DFT results

crystal	case	functional	remark	shortest bond from adsorbate Hf to surface Si [Å]
HfCp(NMe2)3 adsorbed on bare C54-TiSi2(001)	molecular adsorbate, areal density 0.64 nm⁻²	rev-vdW-DF2	partly dissociated, with a bond stretched by over 18%; the thin slab distorts; the surface is metastable, as it has a lower form; at best metastable, as a reacted form is lower in r2SCAN+rVV10	2.71